Computed values

At the r²SCAN+rVV10 with HSE06 band edges level, P63/mmc CuS(0001) on F-43m CdS(110) (remark: this method failed a lab check: a barrier's change between two metals on one substrate) shows an E$_{c}$ − E$_{F}$ at the interface of 0.82 eV and an E$_{F}$ − E$_{v}$ at the interface of 1.29 eV.
According to r²SCAN+rVV10, Hg(AsF$_{6}$)Br in P1 has a V$_{zz}$ at the Hg nucleus of -30.9 ×10²¹ V/m², a η$_{Q}$(Hg) of 0.28, an absolute value of the nuclear quadrupole coupling constant of mercury of 289 MHz and a highest-frequency Hg NQR line of 146 MHz.
At the r²SCAN level, the 197Au Mössbauer spectrum of Ca2AuAl in P21/m shows an Au Mössbauer ΔE$_{Q}$ of -2.05 mm/s, a V$_{zz}$ at the Au nucleus of -18.0 ×10²¹ V/m² and a η$_{Q}$(Au) of 0.69.
According to HSE, N on S's site in Ag2CdSnSeS3 in Cm (site 2a at 0.86 0 0.72) has a charge-state transition level (0/1−) referenced to the VBM of 0.60 eV and a charge-state transition level (0/1−) under the CBM of 0.53 eV.
According to r²SCAN, RhPt$_{6}$Ga in Fmmm has a η$_{Q}$(Rh) of 0.14.
According to r²SCAN, the 197Au Mössbauer spectrum of Ba$_{3}$Ag$_{3}$Au in C2/m has an Au Mössbauer ΔE$_{Q}$ of 2.43 mm/s, a V$_{zz}$ at the Au nucleus of 22.8 ×10²¹ V/m² and a η$_{Q}$(Au) of 0.18.
According to DD-RSH-CAM, the point defect V$_\text{S}$ in arsenopyrite-type RuSbS has a charge-state transition level (1−/2−) referenced to the VBM of 0.62 eV and a charge-state transition level (1−/2−) under the CBM of 0.68 eV.
At the r²SCAN + SOC level, Mn$_{2}$TaTe$_{6}$ in C2/m shows a MAE per unit volume of 1.28 MJ/m³, a MAE of 0.98 meV per magnetic atom, an anisotropy field of 9.5 T, a magnetic hardness parameter √(K/(μ₀M_s²)) of 3.75 and a theoretical limit of the magnetic energy product (BH)_max of 23 kJ/m³.
According to r²SCAN, La$_{2}$Ir$_{2}$Ga in Immm has an absolute value of the nuclear quadrupole coupling constant of iridium of 716 MHz and a highest-frequency Ir NQR line of 386 MHz.
At the r²SCAN level, the 197Au Mössbauer spectrum of Pt$_{3}$AuB in R-3m shows an Au Mössbauer ΔE$_{Q}$ of 1.49 mm/s, a V$_{zz}$ at the Au nucleus of 14.1 ×10²¹ V/m² and a η$_{Q}$(Au) of 0.00.
According to r²SCAN, Cr$_{3}$Ir$_{5}$ in Amm2 has a spin wave stiffness D of 5640 meV Å² and an exchange stiffness constant of 23 pJ/m.
At the r²SCAN + SOC level, MgCdMnTe$_{3}$ in P3m1 shows an orbital moment per Mn atom for M ∥ [0.50 1 −0.56] of 0.025 μB and a local orbital moment on Mn for spin quantisation along the a axis of 0.025 μB.
According to r²SCAN+rVV10, LiAg2IrCl8 in P2/m has an Ag-site μ$_{spin}$ magnitude (incl. SOC) of 0.21 μB and an Ir-site μ$_{spin}$ magnitude (incl. SOC) of 0.17 μB.
At the r²SCAN level, AuInF$_{6}$ in P4$_{1}$2$_{1}$2 shows a V$_{zz}$ at the Au nucleus of -22.0 ×10²¹ V/m², a η$_{Q}$(Au) of 0.26, an absolute value of the nuclear quadrupole coupling constant of gold of 292 MHz and a highest-frequency Au NQR line of 147 MHz.
At the HSE06 + SOC level, the junction between In$_{0.0625}$Ga$_{0.9375}$N and In$_{0.25}$Al$_{0.4375}$Ga$_{0.3125}$N, strained to In$_{0.0625}$Ga$_{0.9375}$N (0001) (remark: this method failed a lab check: barrier for holes) shows a valence band offset (In$_{0.0625}$Ga$_{0.9375}$N relative to In$_{0.25}$Al$_{0.4375}$Ga$_{0.3125}$N) of 0.185 eV.
According to r²SCAN with HSE06 band edges, the point defect Nb$_\text{La}$ in m-LaNbO$_{4}$ (in the growth that favours it most) has a formation energy ΔE$_{f}$ with the Fermi level at the center of the bandgap of 0.12 eV.
According to r²SCAN, the 193Ir Mössbauer spectrum of Ni$_{5}$IrGa$_{6}$ in C2/m has an Ir Mössbauer ΔE$_{Q}$ of 0.17 mm/s, a V$_{zz}$ at the Ir nucleus of 1.09 ×10²¹ V/m² and a η$_{Q}$(Ir) of 0.34.
According to r²SCAN+rVV10 and r²SCAN, BAsO$_{3}$ in P2$_{1}$/c has an effective mass of the hole polaron of 9.7 m0.
According to r²SCAN+rVV10 with HSE06 band edges, cubic Lu$_{2}$Ti$_{2}$O$_{7}$ (110) grown on orthorhombic FeSe$_{2}$ (010) has a valence band offset (Lu$_{2}$Ti$_{2}$O$_{7}$ relative to FeSe$_{2}$) of -2.34 eV and a conduction band offset (Lu$_{2}$Ti$_{2}$O$_{7}$ relative to FeSe$_{2}$) of 0.38 eV.
According to r²SCAN, LaMg$_{3}$Ir in P2$_{1}$/m has an absolute value of the nuclear quadrupole coupling constant of iridium of 642 MHz and a highest-frequency Ir NQR line of 346 MHz.
According to r²SCAN, La3FeIn3Ge2 in P-62m has a 4p-projected local density of states at the Fermi level per eV per germanium atom of 0.13.
At the r²SCAN + SOC level, HfFe$_{2}$P$_{2}$ in P-3m1 shows a MAE per unit volume of 0.19 MJ/m³ and a MAE of 0.044 meV per magnetic atom.
According to r²SCAN, Ba$_{6}$Pt$_{2}$Zn in P-31m has a V$_{zz}$ at the Pt nucleus of -1.23 ×10²¹ V/m² and a η$_{Q}$(Pt) of 0.00.
According to r²SCAN, the 193Ir Mössbauer spectrum of V$_{6}$RuIr in Amm2 has an Ir Mössbauer ΔE$_{Q}$ of -0.95 mm/s, a V$_{zz}$ at the Ir nucleus of -5.92 ×10²¹ V/m² and a η$_{Q}$(Ir) of 0.50.